Simulation summary

LDA gives a nanosheet of ordered TiS$_{0.5}$Te$_{0.5}$Se an avg. NN distance r$_{NN}$ of 2.491 angstrom, an out-of-plane distance between the outermost atoms of 3.734 angstrom, a unit-cell edge length a of 6.905 angstrom, a unit cell dimension b of 11.72 angstrom, a mean nearest-neighbour (NN) distance of selenium for a coordination number of 3 of 2.517 angstrom and a mean nearest-neighbour (NN) distance of tellurium for a coordination number of 3 of 2.717 angstrom. r2SCAN predicts that FeNiB$_{2}$ in Pmc2$_{1}$, No. 26 (remark: doubtful) has a density of states within about 0.2 eV of the Fermi energy of 0.164 states/eV per atom. MACE-MPA-0 (machine-learned potential) predicts that PtNi$_{6}$ in C2/m, No. 12 has a G$_{H}$ of 89.75 GPa and a VRH-averaged elastic modulus E of 236.6 GPa. PBE0 gives Na$_{2}$SiO$_{3}$ in Cmc2$_{1}$, No. 36 a calculated bandgap energy of 6.27 eV. r2SCAN gives WN in P6$_{3}$/mmc, No. 194 a density of states within about 0.4 eV of the Fermi energy of 0.319 states/eV per atom. PBE gives the Bi$_{2}$OSe$_{2}$(100) surface in P4/nmm, No. 129 (slab thickness = 6.1 Å) (remark: doubtful: it includes the strain energy of another functional's geometry) a surface energy σ of 0.52 J/m^2. rev-vdW-DF2 gives the CoNiGe$_{2}$(010) surface in Pmc2$_{1}$, No. 26 (slab thickness = 17.9 Å) a density of states within about 0.2 eV of the Fermi energy of 0.398 states/eV per atom. HSE06@PBE gives a nanosheet of ordered HfS$_{0.5}$Se$_{1.5}$ in P$\bar{3}$m1, No. 164 (1 layer thick) an ionization energy of 6.15 eV.